intermetallic U8VMo2Tc (Pmmm, no. 47) by r2SCAN+rVV10 -> mean atomic volume 17.4 Å^3/atom
copper silver phosphide (CuAgP4) (P2_1/c, no. 14) by DFT-HSE06 -> calculated Eg 1.36 eV
SrZn4Ge (P-6m2), (21-31) surface by DFT-r2SCAN -> surface energy γ 0.68 J m⁻²
K2Pt2Ge (C2/c) by DFT-r2SCAN -> net spin moment 0.00 Bohr magnetons per atom
O4Tm2 (C2/m, no. 12) by DFT-r2SCAN -> mean atomic volume 12.1 Å^3/atom
tantalum beryllium carbide (TaBe2C2) (P-3m1, no. 164) by DFT-r2SCAN -> calculated density 8.64 g/cm3, E_coh 6.52 eV per atom, DOS at the Fermi level 0.187 per eV per atom
CoNi3Si8 (R-3m) by DFT-r2SCAN -> mean atomic volume 12.8 Å^3/atom
Ag3Ge4P6Pb (Fmm2, no. 42) by DFT-r2SCAN -> net spin moment 0.00 Bohr magnetons per atom
intermetallic Ca2Mg2Cu6Zn9 (R-3m, no. 166), spin-orbit: if heavy by DFT-r2SCAN -> ρph(300 K) along the best-conducting direction (r2SCAN, SOC-corrected where applicable) 12.03 μΩ-cm, resistivity anisotropy ρ_max/ρ_min (r2SCAN, with any spin-orbit correction) 1.06, ρph(77 K) from Ziman's formula (r2SCAN, with any SOC correction) 2.16 μΩ-cm, Drude relaxation time at room temperature (r2SCAN, with any spin-orbit correction) 13.9 fs, unscreened free-carrier plasma energy (r2SCAN meta-GGA, any SOC correction included) 5.29 eV, electrical resistivity of a square nanowire 8 nm wide at room temperature (r2SCAN, with any SOC correction) 26.3 μΩ-cm
titanium beryllium boride (Ti5Be2B8) (Cmmm, no. 65) by phonons alone in r2SCAN, at 300 K -> r2SCAN electron mean free path at room temperature, including any spin-orbit correction 13.6 nm, phonon-limited electrical resistivity at room temperature 16.41 μΩ-cm
rubidium platinum sulfide (Rb4Pt3S5) (R3c, no. 161) by DFT-r2SCAN -> mean atomic volume 28.1 Å^3/atom
bismuth magnesium aluminum telluride (BiMg2AlTe2) (P3m1, no. 156) by G0W0 with spin-orbit coupling -> calculated Eg 0.99 eV